Simulation summary

HSE06 on r2SCAN geometries predicts that an O atom (bonded to 2 Ga and 2 Zn at 1.90 to 2.03 Å) in amorphous InGaZnO_x (In/Ga/Zn molar ratio 2/1/3) (quenched, defect-free, sample ID 7) (remark: such values missed their lab check; a learned potential made the glass) has an electric quadrupole coupling constant C_Q of the O-17 nucleus of -1.13 MHz.
LAK on r2SCAN geometries predicts that an O atom (bonded to 3 In and 1 Ga; 3.38 Å from the defect) at an O vacancy holding one H (charge +1; as H on metal; the missing O was bonded to 1 In, 2 Ga and 1 Zn; nearest metals Ga at 1.8 Å, Zn at 1.8 Å, In at 2.2 Å, Ga at 2.9 Å and In at 3.7 Å) in amorphous InGaZnO_x (In/Ga/Zn molar ratio 2/1/1) (remark: such values missed their lab check; a learned potential made the glass; the sign means little, as η is near 1) has an electric quadrupole coupling constant C_Q of the O-17 nucleus of -3.63 MHz.
LC-ωPBE-D3(BJ)/SMD//B3LYP-D4 gives Si(NH$_{2}$)$_{3}$–NHBH$_{2}$ + H2O (aqueous Si–N cleavage assisted by H$_{3}$PO$_{4}$, SiBN cluster model) (3 added explicit waters, c(etchant) = 1 mol/L, along the associative path) (remark: this method missed its lab check) a fourth-TS Gibbs energy measured from the separated reactants, Si-O forms and H transfer, 25 °C of -21.6 kJ mol⁻¹, a ΔG(INT4) vs. separated reactants (adduct, 25 °C) of -97.0 kJ mol⁻¹, a ΔG(TS5) vs. separated reactants (H transfer, 25 °C) of -34.7 kJ mol⁻¹, a Gibbs free energy of the fifth intermediate (adduct) relative to the separated reactants at 25 °C of -34.3 kJ mol⁻¹, a ΔG‡ of the Si-N bond-breaking transition state TS6 with respect to the separated reactants at 25 °C of -19.7 kJ mol⁻¹ and a relative Gibbs energy of the post-reaction complex (25 °C, separated reactants as zero) of -136.0 kJ mol⁻¹.
HSE06 gives interstitial Ta in Ge4SeS3 (space group P-1) (an ordered alloy) (remark: a lower state may be missing; spin-orbit coupling matters here, and is left out; less sure for a partly filled d or f shell; this method missed its lab check) a charge-state transition level (+4/+3) referenced to the VBM of 0.31 eV, a charge-state transition level (+4/+3) under the CBM of 1.32 eV, a charge-state transition level (+3/0) referenced to the VBM of 0.88 eV, a charge-state transition level (+3/0) under the CBM of 0.75 eV, a charge-state transition level (0/−1) referenced to the VBM of 0.97 eV and a charge-state transition level (0/−1) under the CBM of 0.67 eV.
PBE0-D3(BJ) gives gaseous CH3C(CH3)NCHCH2 a shortest C-H bond length of 1.080 Å, a longest bonded C-H distance of 1.09 Å, a shortest carbon-carbon distance of 1.330 Å, a r$_{max}$(C–C) of 1.51 Å, a shortest C-N bond length of 1.280 Å and a longest bonded C-N distance of 1.39 Å.
HSE06 ΔSCF on r2SCAN geometries gives amorphous InZnO_x (In/Zn = 1/3) (undefected) (remark: such values missed their lab check; a learned potential made the glass) a change in the mean O 1s − In 3d binding-energy difference relative to crystalline In$_{2}$O$_{3}$, mean over 7 quenched samples of -0.04 eV, a shift of the mean BE(O 1s) − BE(In 3d) versus crystalline In$_{2}$O$_{3}$, minimum over 7 quenched samples of -0.14 eV, a change in the average core-level binding-energy difference O 1s minus In 3d from crystalline In$_{2}$O$_{3}$, maximum among 7 quenched samples of 0.01 eV, a 1σ of Δ⟨E$_{B}$(O 1s) − E$_{B}$(In 3d)⟩ over 7 quenched samples of 0.05 eV, a change in the mean O 1s − Zn 2p binding-energy difference relative to crystalline ZnO, mean over 7 quenched samples of -0.45 eV and a shift of the mean BE(O 1s) − BE(Zn 2p) versus crystalline ZnO, minimum over 7 quenched samples of -0.55 eV.
ωB97M-V/SMD//B3LYP-D4 predicts that the aqueous cleavage of the Si-O bond of SiF-O at a corner of the cube Si8O12, whose other corners bear H (a cluster model of SiO2) by H3PO4 (3 further explicit waters, etchant at 1 mol/L, associative path) (remark: this method missed its lab check) has a gas-phase electronic contribution to ΔG‡ at 25 °C of -30.7 kJ mol⁻¹, a continuum solvation component of the Gibbs free energy barrier at 25 °C of 45.5 kJ mol⁻¹, a vibrational zero-point term in the activation Gibbs energy at T = 25 °C of -2.6 kJ mol⁻¹ and a thermal enthalpy contribution to the Gibbs free energy of activation at 25 °C of -4.2 kJ mol⁻¹.
r2SCAN with half a core hole predicts that an O atom (neighbours In at 2.06 Å (which has 6 O), In at 2.07 Å (6 O), In at 2.20 Å (6 O)) in amorphous InZnO_x (In/Zn = 5/1) (no defects, quench #3, broadening = 1 eV, energy calibrated to expt. ZnO peak) (remark: such values missed their lab check; a learned potential made the glass) has an O K-edge onset energy (σ = 0.25 Mb) of 531.26 eV, a centre of gravity of the oxygen K-edge X-ray absorption spectrum over 528–548 eV of 538.34 eV, an O K-edge XAS peak position (1st of 2 peaks) of 533.2 eV and an absorption peak position E$_{peak}$ at the O K edge (peak 2 of 2) of 536.6 eV.
ωB97M-V//ωB97X-D3(BJ) gives the gas-phase reaction Hf(CH3O)(MeCp)2(CH3) + Si(O)(OSiH3)2 → Hf(OSi(OSiH3)2(cyclo[C(CH3)CHCHCHCH]))(CH3O)(MeCp)(CH3) (second reactant: a molecular model of a silanone, which is an Si=O; surface modeled: silica) (remark: not checked against measurements) an activation enthalpy ΔH‡ at 298 K for the singlet pathway from isolated reactants of 6.0 kJ mol⁻¹.
r2SCAN gives a Ga atom (bonded to 4 O; 2.96 Å from the defect) at an O vacancy (charge +2; the missing O was bonded to 1 Ga and 3 Zn; nearest metals Zn at 2.0 Å, Zn at 2.5 Å, Zn at 2.8 Å, Zn at 2.8 Å and Ga at 3.0 Å) in amorphous InGaZnO_x (In/Ga/Zn molar ratio 1/3/6) (remark: such values missed their lab check; a learned potential made the glass; includes a lasting rearrangement of the glass) a C_Q(⁷¹Ga) of -13.5 MHz and an electric field gradient asymmetry parameter of 0.39.
transition-state theory on r2SCAN+rVV10 predicts that a single Bi adatom at a close-packed step on the Pt(100) surface (remark: this method missed its lab check on barriers; the program warned about an electronic state; the prefactor is assumed, and may be tenfold off) has a rate constant k(25 °C) per path for descent of the step by the exchange mechanism of 6.7e-12 s⁻¹, a rate constant k(100 °C) per path for descent of the step by the exchange mechanism of 3.4e-07 s⁻¹, a rate constant k(250 °C) per path for descent of the step by the exchange mechanism of 0.080 s⁻¹ and a rate constant k(400 °C) per path for descent of the step by the exchange mechanism of 75 s⁻¹.
RPBE//rev-vdW-DF2 predicts that SiF4 adsorbed on Si-terminated MnP-type RhSi(011) (axes b < a < c) precovered with 15.2 Si per nm² (1.58 nm² cell) (remark: the same calculation in rev-vdW-DF2 missed its lab check on clean surfaces) has a binding energy to the surface (negative if bound) of 0.11 eV and a ΔΔE_ads vs. clean surface (positive = weaker binding) of 0.01 eV.
HSE06-D3(BJ)//r2SCAN+rVV10 gives the reaction SbH3(g) → SbH2* + H* (dissociative adsorption; SbH2 goes to the Ge atom and H to the Sn atom) at the two atoms of one dimer (bare Ge and bare Sn) on clean Ge(001)-2×1 (2.56 nm² cell) (remark: not checked against measurements) an energy of adsorption before reaction, with negative values for bound states of -1.06 eV and an energy of reaction, from isolated reactants to product of -1.75 eV.
HSE06 on r2SCAN geometries gives a Zn atom (bonded to 4 O at 1.91 to 2.02 Å) in amorphous InZnO_x (In/Zn = 1/5) (quenched, defect-free, sample ID 5) (remark: such values missed their lab check; a learned potential made the glass) a ⁶⁷Zn C_Q of -16.2 MHz.
transition-state theory with Eckart tunneling on PBE0-D3(BJ)//ωB97X-D3(BJ) predicts that MoOCl$_{3}$I + HI → MoOCl$_{2}$I$_{2}$ + HCl (gas-phase protonolysis) (remark: the same calculation in ωB97M-V missed its lab check on rates) has a log10 of the high-pressure-limit rate constant (cm³ molecule⁻¹ s⁻¹) at 100 °C of -19.6, a log10 of the high-pressure-limit rate constant (cm³ molecule⁻¹ s⁻¹) at 200 °C of -18.4, a log10 of the high-pressure-limit rate constant (cm³ molecule⁻¹ s⁻¹) at 300 °C of -17.6 and a log10 of the high-pressure-limit rate constant (cm³ molecule⁻¹ s⁻¹) at 400 °C of -17.0.
r2SCAN predicts that a Zn atom (bonded to 4 O; 2.75 Å from the defect) at interstitial H (charge -1; as a hydroxyl; nearest metals Ga at 2.4 Å, Ga at 2.7 Å, Ga at 2.7 Å, Zn at 2.7 Å and Zn at 2.7 Å) in amorphous InGaZnO_x (In/Ga/Zn molar ratio 1/3/2) (remark: not checked against measurements; a learned potential made the glass; metals trap two of the electrons, and in HSE06 such forms are almost never as stable as charge +1; includes a lasting rearrangement of the glass; without the cell's charged background, about 0.2 eV higher per unit of positive charge; with the core hole its sign may differ) has an initial-state ΔBE(Zn 1s) vs. the Zn mean in the defect-free film of -0.39 eV and a Zn 1s binding energy shift in the initial-state approximation, relative to the same atom without the defect of 0.03 eV.
r2SCAN molecular dynamics gives a lattice O atom given an initial recoil energy in indium gallium zinc oxide (layered, Ga/Zn-ordered, axes b < a < c, PKA bonded to 1 Ga and 3 In, 182-atom supercell, 0 K, recoil ~3° off [100], 62° from the closest bond direction, impact parameter 0.9 Å to the In atom 3.9 Å ahead) (remark: this method missed its lab check in oxides; may be off, as a trajectory didn't conserve energy well; may depend on the k-points and the cell's size) a threshold displacement energy for any permanent damage of 13.7 eV and a displacement threshold energy E$_{d}$ for creating a Frenkel pair of any atom of 13.7 eV.
r2SCAN+rVV10 gives a freestanding HfO$_{2}$ membrane with (010) faces and 6 cation layers, derived from the polar oIII polymorph (Pca2_1) (polar axis c, 2×1 cell, bare, doped with 2 Y for Hf and 1 O vacancy per 53 Å² cell, dopants in the second cation layer at the face with the higher vacuum level before doping) (remark: not checked against measurements) an energy to dissolve bixbyite Y$_{2}$O$_{3}$ in the host and precipitate monoclinic HfO$_{2}$ of -0.204 eV per Y and a vacuum-level shift on doping at the face where the level was initially higher minus that at the face where it was initially lower of -0.49 eV.
r2SCAN gives platinum dialuminide (space group #225) (fluorite structure, (001)[110] shear, other stress components relaxed) a length of the most stretched Al–Al bond at 0% shear strain of 2.949 Å, a length of the most stretched Al–Al bond at 1.4% shear strain of 2.967 Å, a length of the most stretched Al–Al bond at 3.5% shear strain of 2.995 Å and a length of the most stretched Al–Al bond at 7% shear strain of 3.044 Å.
ωB97M-V//ωB97X-D3(BJ) predicts that Rh(Me-amd)(CO)$_{2}$ + H$_{2}$S → RhH(Me-amd)(SH)(CO)$_{2}$ (oxidative addition, gas phase) (Me-amd: N,N'-dimethylacetamidinate) has an Eckart tunneling correction factor for the highest transition state at 100 °C of 1.3, an Eckart tunneling correction factor for the highest transition state at 200 °C of 1.2, an Eckart tunneling correction factor for the highest transition state at 300 °C of 1.1 and an Eckart tunneling correction factor for the highest transition state at 400 °C of 1.1.
DD-PBE0 on HSE06 geometries predicts that interstitial oxygen next to chlorine replacing oxygen (O$_{i}$–Cl$_{O}$) in α-aluminium oxide (space group #167) (charge 0, spin 1/2, about C1 symmetry, nucleus: Al with 7 O at 1.86 to 2.17 Å, 1.86 Å from the atom with the most spin) (remark: this charge is never the stable one; the isotropic part lacks core polarization) has a ²⁷Al isotropic hyperfine coupling constant of -35.8 MHz and a b(²⁷Al) = (A$_{∥}$ − A$_{iso}$)/2 of 0.83 MHz.
rev-vdW-DF2 gives Ta in place of one Si atom 2.8 Å below the Si/Ti-terminated C54-TiSi2(131) surface (axes a < b < c) (remark: this method missed its lab check on pure metals) a substitution energy of Ta for Si relative to bulk Ta and bulk Si of 1.21 eV and an energy of the impurity at this site relative to the same kind of site 4.6 Å deep (negative means more stable here) of -0.32 eV.
transition-state theory on HSE06-D3(BJ)//r2SCAN+rVV10 gives the reaction Mg-O-H* + AlMe3 → Mg-O-AlMe2* + CH4 (next cycle's ligand exchange; following O-H* + MgCp2 → O-Mg(C5H5)* + CpH and then O-Mg(C5H5)* + H2O → O-Mg(OH)* + CpH; the grafted Mg is bonded to two O and one OH of the surface) on OH-terminated α-cristobalite SiO$_{2}$(101) with 4.9 OH nm⁻² as single silanols (1.63 nm² supercell) (remark: r2SCAN+rVV10 missed its lab check on barriers; the reference surface relaxed to a lower form; the starting fragment isn't quite the equation's; the surface rearranged as it relaxed) a lg(r/s⁻¹) per vacant site for reaction from the gas phase at 400 °C and 1 Torr of 4.3.
DD-r2SCAN gives Y on Ti's site in anatase TiO2 (space group I41/amd) (net spin 1 μB at charge 0 and 0 μB at charge -1) (remark: the same atoms are lower as another defect; such barriers missed their lab check, and real ones can be far lower) a classical e⁻ capture barrier (CCD curve crossing, q$_{initial}$ = 0) of 0.30 eV.